Q: What does DFT-PBEsol give for ScPd2Zn2 (P-3m1)?
A: The softest optical mode frequency at q = 0 (negative if unstable) is 90.85 cm-1.